First-principles data

AgIrCl₆ (space group C2, No. 5) was studied in r2SCAN+SOC, where its orbital moments (spins along [0.72 0 1], Ag) equals 0.036 μB, its orbital moments (spins along [0.72 0 1], Ir) equals 0.144 μB, its orbital moments (spins along b, Ag) equals 0.030 μB and its orbital moments (spins along b, Ir) equals 0.142 μB.

rhombohedral Y<sub>3</sub>Mg<sub>2</sub>Cu<sub>7</sub> (space group R-3m, rhombohedral) was studied in r²SCAN, where its plasma frequency equals 4.27 eV, its rms Fermi velocity equals 4.34 ×10⁵ m/s, its resistivity times mean free path equals 12.5 ×10⁻¹⁶ Ω m², its lowest plasma frequency equals 4.23 eV, its highest plasma frequency equals 4.35 eV and its resistivity times mean free path along best axis equals 12.2 ×10⁻¹⁶ Ω m².

tetragonal Tl<sub>2</sub>Ba<sub>2</sub>CuO<sub>6</sub> was studied in r2SCAN+U, where its electrons per atom (filled shells, Cu 3d) equals 9.2, its band centre from the valence band top (filled shells, Cu 3d) equals -3.95 eV, its electrons per atom (filled shells, O 2p) equals 5.0 and its band centre from the valence band top (filled shells, O 2p) equals -3.15 eV.

MoMnCo4 (space group F-43m) was studied in r²SCAN, where its interband ε2 (0.5 eV) equals 116, its interband ε2 (0.75 eV) equals 79, its interband ε2 (1 eV) equals 64, its interband ε2 (1.25 eV) equals 35, its interband ε2 (1.5 eV) equals 27 and its interband ε2 (2 eV) equals 29.

Within r²SCAN, InCr5S8 (space group P1) is found to have a gap slope with pressure of -4.7 meV/GPa, a computed gap slope with log volume of 0.28 eV, a log moment slope with log volume of 0.34 and a hydrostatic bulk modulus of 58.3 GPa.

triclinic LaY<sub>3</sub>Mo<sub>4</sub>O<sub>14</sub> (space group P-1, triclinic) was studied in r2SCAN+U, where its elastic constant (C45) equals -0.6 GPa, its elastic constant (C46) equals -0.7 GPa and its elastic constant (C56) equals -5.6 GPa.

tetragonal Na<sub>2</sub>BaTiSe<sub>4</sub> (space group I-42m, tetragonal) was studied in HSE, where its computed least direct gap equals 2.53 eV and its computed band gap with spin-orbit coupling equals 2.51 eV.

tetragonal LaPtZnAl<sub>2</sub> (space group P4/nmm, tetragonal) was studied in r²SCAN, where its reflectance (450 nm) equals 51 %, its reflectance (550 nm) equals 56 %, its reflectance (633 nm) equals 58 % and its reflectance (650 nm) equals 59 %.

Within r²SCAN, monoclinic CaY<sub>2</sub>ScS<sub>4</sub> (space group P2/m, monoclinic) is found to have an elastic constant (C11) of 159 GPa, an elastic constant (C12) of 46.0 GPa, an elastic constant (C13) of 62.3 GPa, an elastic constant (C22) of 158 GPa, an elastic constant (C23) of 64.3 GPa and an elastic constant (C33) of 142 GPa.

Within r²SCAN, henmilite (Ca<sub>2</sub>Cu[B(OH)<sub>4</sub>]<sub>2</sub>(OH)<sub>4</sub>) is found to have a shear modulus of 22.1 GPa, a Young's modulus of 56.5 GPa, a Poisson ratio of 0.28, a density of 2.52 g/cm³, a hydrostatic bulk modulus of 42.2 GPa and a universal anisotropy index of 0.39. In experiments on it, the density is 2.53 g/cm³ (henmilite).

Within r²SCAN, monoclinic Ir<sub>2</sub>PtGe<sub>4</sub> (space group C2/m, monoclinic) is found to have an elastic constant (C44) of 66.9 GPa, an elastic constant (C55) of 69.1 GPa, an elastic constant (C66) of 61.7 GPa, an elastic constant (C15) of -17.4 GPa, an elastic constant (C25) of -12.0 GPa and an elastic constant (C35) of 26.0 GPa.

Within r²SCAN, CaSc5Au6 (space group Immm) is found to have a mean Bader basin volume (Ca) of 12.8 Å³, a mean Bader basin volume (Sc) of 11.2 Å³ and a mean Bader basin volume (Au) of 28.4 Å³.

Within r2SCAN+U, monoclinic Cs<sub>2</sub>NpB<sub>2</sub>O<sub>7</sub> (space group C2/c, monoclinic) is found to have a nearest neighbours (B–O) of 1.35 Å, a nearest neighbours (Np–O) of 1.82 Å and a nearest neighbours (Cs–O) of 3.00 Å.

Within r²SCAN, YMg6Ti (space group P4/mmm) is found to have a formation energy of 0.0 eV per atom.

orthorhombic SrCaMgBi<sub>2</sub> (space group Cmc2<sub>1</sub>, orthorhombic) was studied in r2SCAN+rVV10, where its field gradient Vzz (Sr) equals 2.49 ×10²¹ V/m², its field gradient's asymmetry (Sr) equals 0.38, its quadrupole coupling size (Sr) equals 18.4 MHz, its highest NQR line (Sr) equals 3.03 MHz, its field gradient Vzz (Ca) equals 1.24 ×10²¹ V/m² and its field gradient's asymmetry (Ca) equals 0.11.

cubic LiCeNi<sub>4</sub> (space group F-43m, cubic) was studied in r²SCAN, where its plasma frequency equals 2.85 eV, its rms Fermi velocity equals 1.73 ×10⁵ m/s and its resistivity times mean free path equals 11.4 ×10⁻¹⁶ Ω m².